Simulation summary

| crystal | space group | case | method | remark | result |
|---|---|---|---|---|---|
| α-Al₂O₃(0001) (hydroxylated, bridging OH: 15.3 nm⁻²) | - | band of the bend of OH bonded to two Al (mixed with the symmetric N-C stretch of CH3 bonded to N; rock of CH3 bonded to N; the higher in wavenumber of 2 such; one mode per cell) at the reacting site after the step O-H* + SiMe2(NMe2)2 → O-SiMe2(NMe2)* + HNMe2, 1.4 nm² cell | r2SCAN+rVV10 | not checked against measurements; the product may have lower forms | infrared band strength per cell for out-of-plane polarisation 5.4 km/mol |
| α-cristobalite SiO2(101) with 4.9 single silanols per nm² | - | band of the C-C stretch of CH bonded to two C and Ru (the lower in wavenumber of 2 such; one mode per cell) at the reacting site before the step O-Ru(C5H5)* + H2O → O-Ru(OH)* + CpH (earlier: RuCp2 binds at O-H and loses Cp as CpH), 1.6 nm² cell | rev-vdW-DF2 | not checked against measurements | infrared band strength per cell for out-of-plane polarisation 5.0 km/mol |
| amorphous ternary oxide containing gallium and zinc in a mole ratio of 2 to 1 | - | Ga atom (bonded to 4 O; 3.76 Å from the defect) at an O vacancy (charge 0; the missing O was bonded to 2 Ga and 1 Zn; nearest metals Ga at 1.2 Å, Ga at 1.5 Å, Zn at 2.7 Å, Ga at 3.5 Å and Zn at 3.6 Å) | r2SCAN meta-GGA | such values missed their lab check; a learned potential made the glass; includes a lasting rearrangement of the glass | C_Q (e²qQ/h) of ⁷¹Ga 10.0 MHz; EFG tensor asymmetry 0.81 |
| atomic Mn on a single PtSe₂ sheet (1T polytype, isolated adatom) | - | - | r2SCAN+rVV10 | this method missed its lab check on metal adatoms; the adatom is only metastable, as it can enter the surface; the adatom is metastable, as it's lower once it enters or rearranges the surface | adatom binding energy relative to the free atom (negative = bound) -2.073 eV |
| amorphous carbon hydrogenated to 36 at.% H (model composition C₉₆H₅₄) | - | reaction C=C + NH3 → C(NH2)-CH of one molecule with one C=C bond, at one 1.35 Å bond picked as typical, with the attacked C bonded to 3 C, and the double bond's other C to 1 H and 2 C at angles of 120° and 124° to the bond | rev-vdW-DF2 on r2SCAN+rVV10 geometries | barely checked against measurements; the glass is a bond-switching model; probably about 0.2 eV too low, to judge by coupled cluster on molecules | relative TS energy ΔETS (w.r.t. the gas-phase reactant and guest-free glass) 3.34 eV; ETS − E(lowest state of the molecule beside the bond) 3.78 eV |
| (0001)-oriented wurtzite Ga₀.₆₇Sc₀.₃₃N between short-circuited rhodium-terminated RhAl(001) electrodes | - | 8 cation planes thick, ordered alloy with zigzag chains of the rarer cation, CsCl-type RhAl strained to fit the film, abrupt single-domain model | RPBE on r2SCAN+rVV10 geometries | the same calculation in r2SCAN+rVV10 missed its lab check; includes any change in the interface's bonding | change in electron Schottky barrier height on polarization reversal (P away from minus toward the electrode) 0.47 eV |
| surface reaction Al(CH₃CH(CH₂)CH₃)F₂(ads) → AlF₂(ads) + CH₃CH(CH₂)CH₃(ads) on the Al termination of Ni₂Al₃(101̄1) | - | - | r2SCAN+rVV10//rev-vdW-DF2 | this method puts whole depositions too far uphill | reaction energy with each species adsorbed separately 0.41 eV |
| Hf₀.₅Zr₀.₅O₂:(Y,Ta) in the polar Pca2₁ phase, on 6.25% and 6.25% of cation sites respectively | - | (001) film at -2% biaxial strain, one quasi-random Hf14Zr14Y2Ta2O64 cell, uniform polarization reversal with the polar and spacer layers swapping roles | HSE06 on r2SCAN+rVV10 geometries | - | calculated band gap (at the transition state) 5.46 eV |
| tetragonal ordered Ga₀.₅Al₀.₅Sb | P4̄m2 | sodium-on-aluminum substitution, an ordered alloy, with the pure elements as reservoirs | rev-vdW-DF2 with HSE06 band edges | not checked against measurements | midgap formation energy 1.83 eV; ground-state defect charge for EF − EV = Eg/2 -2 e |
| Co in place of one Ru atom in the top plane of the Ru(10-11) surface | - | - | rev-vdW-DF2 | this method missed its lab check on pure metals | substitutional incorporation energy of Co from its ferromagnetic elemental solid, with the displaced Ru placed in solid Ru 0.03 eV |
| bixbyite indium oxide | - | zirconium–fluorine defect pair (Zr(In)–Fᵢ), charge +1, spin 1/2, on the In site with 6 O at a mean 2.19 Å, about C1 symmetry, nucleus: In with 6 O at 2.09 to 2.23 Å, 2.13 Å from the atom with the most spin | DD-PBE0 on HSE06 geometries | a lower, rearranged state exists | NQCC of ¹¹⁵In 138 MHz; net unpaired spin inside the atomic Voronoi polyhedron -0.005 electrons |
| gaseous InMe3(OH2) | - | name: aquatrimethylindium | G0W0@ωB97X-D3(BJ)//ωB97X-D3(BJ) | not checked against measurements | ionisation energy of occupied level 8, counted from the highest, degenerate levels grouped 20.9 eV; ionisation energy of occupied level 9, counted from the highest, degenerate levels grouped 21.3 eV; ionisation energy of occupied level 10, counted from the highest, degenerate levels grouped 23.1 eV; ionisation energy of occupied level 11, counted from the highest, degenerate levels grouped 23.2 eV; ionisation energy of occupied level 12, counted from the highest, degenerate levels grouped 33.6 eV |
| reaction Ru(cyclo[CCHCHCHCH])(Cp)* → Ru(Cp)* + cyclo[CCHCHCHCH]* on Al/Ru-terminated RuAl(110) | - | - | harmonic transition-state theory on optB88-vdW//rev-vdW-DF2 | the same calculation in rev-vdW-DF2 missed its lab check on barriers; an adsorbate's ring lies on the surface, and has nearly left its metal; the barrier may be too low, as DFT didn't follow the whole path | log10(kf/s⁻¹) at 200 °C 5.8; log10(kf/s⁻¹) at 300 °C 7.1; log10(kf/s⁻¹) at 400 °C 8.0 |
| amorphous InGaZnO₄ surface carrying 6.9 × 10¹⁴ OH/cm² | - | band of the bend of OH bonded to Ga and In (the 3rd highest in wavenumber of 3 such; 2 modes per cell) at the reacting site before the step O-H* + AlMe3 → O-AlMe2* + CH4, 1.2 nm² cell | rev-vdW-DF2 | not checked against measurements; one small patch, and a learned potential made the glass | infrared band strength per cell for out-of-plane polarisation 11 km/mol |
| diffusion of Ge along the Cu(111)–TaN(0001) coincidence boundary, with Ta-terminated WC-type TaN | - | matched at 4:3 surface cells, rotated by 30°, TaN strained by -0.6% and -0.6% | r2SCAN meta-GGA | this method missed its lab check; an idealized interface; may depend on the cell's width | activation energy difference relative to bulk diffusion, along the easiest direction -0.80 eV; activation energy of the triple product sδD_gb minus that of bulk diffusion (easiest direction) -1.24 eV |
| amorphous In-Ga-Zn oxide (In:Ga:Zn = 1:2:1) | - | Ga atom (bonded to 5 O; 3.37 Å from the defect) at an O vacancy with one H 3.9 Å away (charge -1; as H on metal; the missing O was bonded to 2 Ga and 1 Zn; the metals nearest to the vacant site are Ga at 1.3 Å, Ga at 2.1 Å, In at 2.1 Å, Ga at 3.3 Å and Ga at 3.4 Å) | HSE06 on r2SCAN geometries | such values missed their lab check; a learned potential made the glass; metals trap two of the electrons, and in HSE06 such forms are almost never as stable as charge +1; the sign means little, as η is near 1 | C_Q (e²qQ/h) of ⁷¹Ga -18.7 MHz |
| bare GaN(101̄0) surface | - | N atom (in C6H16NSi; bonded to 2 C and Si, and to Ga of the surface) of reacted SiH3(NiPr2) (split into C6H16NSi (on Ga and N) and H (on Ga)), coverage 1.01 per nm² | r2SCAN ΔSCF on r2SCAN+rVV10 geometries | its lab check passed, but had no case like this; other products may be lower | N 1s core ionization energy (relative to the vacuum level of the surface with no adsorbate, calibrated using one experimental peak) 404.39 eV; EB(N 1s) − EB(substrate N 1s) 2.60 eV; initial-state contribution to the N 1s core-level shift relative to the substrate peak 1.90 eV; final-state (screening) contribution to the N 1s binding energy shift from the substrate line 0.70 eV |
| amorphous indium gallium zinc oxide with an atomic ratio of In:Ga:Zn = 3:2:1 | - | O atom (bonded to 3 In and 1 Zn; 3.91 Å from the defect) at an O vacancy holding two H (charge +2; as one H on metal and a hydroxyl; the missing O was bonded to 3 In and 1 Ga; nearest metals In at 2.1 Å, In at 2.2 Å, Ga at 2.4 Å, In at 2.4 Å and Ga at 3.7 Å) | HSE06 on r2SCAN geometries | such values missed their lab check; a learned potential made the glass | NQCC C_Q for ¹⁷O 2.94 MHz |
| H_i near the interfaces of HfO₂ with a SiO₂ interlayer on Si(110) | - | 1.2 Å into the Si from interface 1, the upper (110) face of Si against SiO2, bonded to 1 O at charge +1, bonded to 1 Si at charge -1 | r2SCAN meta-GGA | one site in one model; a metastable level in HSE06; its depth differs with its charge; the same calculation in HSE06 missed its lab check | thermodynamic charge-state transition energy (+1/0) from the top of the silicon valence band 0.52 eV; thermodynamic charge-state transition energy (0/-1) from the top of the silicon valence band 0.55 eV |
| ordered Hf₀.₅Zr₀.₅O₂ | Pc | carbon–lanthanum defect pair (C(O)–La(Hf)), polar orthorhombic phase, Hf and Zr in alternate (001) planes, charge 0, spin 1/2, on the O site with 2 Hf and 2 Zr at a mean 2.19 Å, about C1 symmetry, nucleus: O with 1 C at 1.40 Å, 1 Hf at 2.30 Å and 2 Zr at 2.30 Å, 1.4 Å from the atom with the most spin | HSE06 hybrid DFT | this charge is never the stable one | oxygen-17 hyperfine interaction tensor eigenvalue closest to zero 7.04 MHz; intermediate-magnitude principal value of the ¹⁷O hyperfine tensor 8.38 MHz; largest-magnitude principal value of the ¹⁷O hyperfine tensor -60.3 MHz; core correction A1c to the ¹⁷O Fermi-contact hyperfine coupling 18.5 MHz |
| gaseous Co(CH3)(CO)3 | - | - | ωB97M-V//ωB97X-D3(BJ) | - | ground-state spin multiplicity (2S+1) 1 |
| amorphous In-Ga-Zn oxide (In:Ga:Zn = 1:3:6) | - | Ga atom (bonded to 5 O; to 4 O without the defect; 3.81 Å from the defect) at an O vacancy with one H 2.9 Å away (charge -1; as H on metal; the missing O was bonded to 1 Ga and 3 Zn; the metals nearest to the vacant site are Zn at 1.7 Å, Ga at 1.7 Å, Zn at 1.7 Å, Zn at 2.6 Å and Zn at 2.9 Å) | r2SCAN meta-GGA | not checked against measurements; a learned potential made the glass; metals trap two of the electrons, and in HSE06 such forms are almost never as stable as charge +1; without the cell's charged background, about 0.2 eV higher per unit of positive charge; with the core hole its sign may differ | initial-state Ga 1s core-level shift (CLS) from the mean Ga binding energy in the defect-free film 0.11 eV; initial-state Ga 1s core-level shift (CLS) from the same atom's binding energy in the pristine structure 0.10 eV |
| F-passivated 2×1 Si(100) surface with each dimer atom capped by a single F | - | one impact of a neutral 15 eV Ar atom, incident along the normal, aimed at a point 0.1 Å from the middle of the widest gap between the top atoms, on a line that passes 1.89 Å from Si 1.2 Å below the top and 0.15 Å from Si 2.5 Å below the top, slab at 0 K | r2SCAN molecular dynamics | one trajectory, not a mean | largest depth attained by Ar along the inward normal from the uppermost host atom (negative above it) 1.17 Å; shortest distance reached between the projectile and any fluorine atom 2.72 Å; shortest distance reached between the projectile and any silicon atom 1.86 Å; largest recoil energy imparted to any one silicon atom of the target 2.88 eV; largest recoil energy imparted to any one fluorine atom of the target 0.32 eV |
| CH3CH2OH on clean Nb(110) | - | coverage 0.81 per nm², intact | vdW-DF2 | at best metastable, as a reacted form is lower in r2SCAN+rVV10 | shortest bond from adsorbate O to surface Nb 2.51 Å |